Computed values

Formula & Space group & System & Theory & Work function [eV] \\
\hline
LaNiCuSn2 & P4/nmm & (103) surface, no spin & r2SCAN & 3.96 \\
A15 Mo3Ge & Pm-3n & (100) surface & r2SCAN & 4.34 \\